With DFT (PBEsol), we obtain for L21 AlHfCu2 an electrical resistivity of a square nanowire 8 nm wide at 300 K of 23.4 micro-ohm cm.